Computed values

| crystal | space group | functional | remark | highest phonon wavenumber at q = 0 (without LO–TO splitting) [cm⁻¹] |
|---|---|---|---|---|
| hexagonal InTe (indium(II) telluride) | P63/mmc | PBE+D3(BJ) | without LO-TO splitting | 203 |